DFT results

low-density amorphous InGaZnO<sub>4</sub> (4.75 g/cm³), O atom (neighbours Ga at 1.80 Å (which has 4 O), Ga at 1.84 Å (4 O), Zn at 2.03 Å (4 O)), melt-quench model no. 6, without defects / r²SCAN ΔSCF (remark: not checked against measurements; a learned potential made the glass) / O 1s core-level binding energy shift relative to the O average in the defect-free film 0.13 eV